amorphous InGaZnO4 (cooled at 3 K/ps), Ga atom (neighbours O at 1.86, 1.86, 2.10 and 2.12 Å; H at 1.61 Å; nearest metal Zn at 3.09 Å; 1.5 Å from the defect) at an O vacancy holding one H (charge +1; as H on metal; the missing O was bonded to 1 In and 2 Ga; nearest metals Ga at 1.5 Å, Ga at 2.0 Å, In at 2.5 Å, In at 3.2 Å and Ga at 3.6 Å) | HSE06 ΔSCF on r2SCAN geometries (remark: not checked against measurements; a learned potential made the glass; includes a lasting rearrangement of the glass; without the cell's charged background, about 0.2 eV higher per unit of positive charge) | Ga 2p core-level shift (CLS) from the mean Ga binding energy in the pristine film: 0.45 eV